Calculated properties

## K2Ba(SO4)2 (space group R-3m)
r2SCAN results
ab-plane effective electron mass: 0.51 mₑ
electron m* (∥ c): 0.54 mₑ

## RbAgIBr6 (space group Imm2)
r2SCAN+rVV10 results
electron m* (∥ c): 0.89 mₑ
b-axis electron effective mass: 2.5 mₑ
electron m* (∥ a): 11 mₑ

## Ba2CeNaSe4 (space group P2/m, No. 10)
r2SCAN+rVV10 results
me* along [101]: 0.40 mₑ
b-axis electron effective mass: 0.45 mₑ
me* along [10−1]: 3.1 mₑ

## AcBrCrO4 (space group C2/m, No. 12)
r2SCAN results
electron m* (∥ c): 6.9 mₑ
me* (⊥ bc): 16 mₑ
b-axis electron effective mass: 28 mₑ

## NaCeO2 (space group I41/amd)
r2SCAN+U results
ab-plane effective electron mass: 0.54 mₑ
electron m* (∥ c): 0.38 mₑ

## Mg2WMoO6 (space group P1)
r2SCAN+U results
electron effective mass along an axis tilted 20 degrees from [01−1]: 3.6 mₑ
electron effective mass along an axis tilted 16 degrees from [1−1−1]: 10 mₑ
electron effective mass along an axis tilted 7 degrees from [110]: 15 mₑ

## CdCrF6Rb (space group Imma, No. 74)
r2SCAN+U results
electron m* (∥ a): 0.85 mₑ
b-axis electron effective mass: 1.3 mₑ
electron m* (∥ c): 1.5 mₑ

## K2MnO12W3 (space group R-3m, No. 166)
r2SCAN+U results
ab-plane effective electron mass: 0.93 mₑ
electron m* (∥ c): 0.34 mₑ

## NpO2Cl2 (space group Pnma)
r2SCAN results
b-axis electron effective mass: 4.7 mₑ

## In3PuTe6Y2 (space group C2/m, No. 12)
r2SCAN+rVV10 results
electron effective mass at 8° from the normal to the bc plane: 8.1 mₑ
b-axis electron effective mass: 11 mₑ
electron effective mass at 8° from the c axis: 20 mₑ

## calcite-type indium borate (space group R-3c, No. 167)
r2SCAN results
ab-plane effective electron mass: 0.40 mₑ
electron m* (∥ c): 0.64 mₑ

## F8Hg3Tl2 (space group C2/m, No. 12)
r2SCAN results
electron effective mass at 13° from the normal to the bc plane: 0.46 mₑ
electron effective mass at 13° from the c axis: 0.82 mₑ
b-axis electron effective mass: 1.0 mₑ

## SrMoF6 (space group P-1)
r2SCAN+U results
electron effective mass along an axis tilted 10 degrees from [110]: 21 mₑ
electron effective mass along an axis tilted 18 degrees from [1−11]: 38 mₑ

## Al2As3Na3 (space group Cmcm, No. 63)
r2SCAN results
electron m* (∥ c): 0.35 mₑ
b-axis electron effective mass: 0.65 mₑ
electron m* (∥ a): 0.66 mₑ

## scandium fluoride (ScF3) (space group P6/mmm, No. 191)
r2SCAN results
ab-plane effective electron mass: 4.2 mₑ
electron m* (∥ c): 1.2 mₑ

## AlK6P3 (space group P2_1/m, No. 11)
r2SCAN+rVV10 results
electron effective mass at 8° from the normal to the bc plane: 0.25 mₑ
electron effective mass at 8° from the c axis: 0.30 mₑ
b-axis electron effective mass: 0.37 mₑ

## ordered Sc0.25Al0.75N (space group Cm, No. 8)
r2SCAN results
b-axis electron effective mass: 0.31 mₑ
electron effective mass at 8° from the normal to the ab plane: 0.32 mₑ
effective mass mn* for electrons 8° away from the a axis: 0.41 mₑ

## AgBaFS (space group P4/nmm, No. 129)
r2SCAN results
ab-plane effective electron mass: 0.41 mₑ
electron m* (∥ c): 0.55 mₑ

## PbCd2HfO6 (space group R3)
r2SCAN results
ab-plane effective electron mass: 0.26 mₑ
electron m* (∥ c): 0.29 mₑ

## Cl10Mg3Tl4 (space group I4/mmm, No. 139)
r2SCAN+rVV10 results
ab-plane effective electron mass: 0.40 mₑ
electron m* (∥ c): 20 mₑ

## Ca2MnN3 (space group P-1)
r2SCAN results
electron effective mass at 16° from the normal to the ac plane: 1.1 mₑ
electron effective mass along an axis tilted 12 degrees from [101]: 3.6 mₑ
electron effective mass along an axis tilted 16 degrees from [10−1]: 10 mₑ

## Cs3DyEr2Se6 (space group C2/m, No. 12)
r2SCAN+rVV10 results
b-axis electron effective mass: 0.42 mₑ
electron m* (∥ a): 0.42 mₑ
out-of-plane (⊥ ab) electron effective mass m*: 0.55 mₑ

## Br6Cs2MnPb (space group P-3m1, No. 164)
r2SCAN+U+rVV10 results
ab-plane effective electron mass: 1.1 mₑ
electron m* (∥ c): 2.4 mₑ

## Ca2O3Rb2 (space group P2_1/c, No. 14)
r2SCAN results
effective mass mn* for electrons 16° away from the a axis: 0.40 mₑ
b-axis electron effective mass: 0.42 mₑ
electron effective mass at 16° from the normal to the ab plane: 0.44 mₑ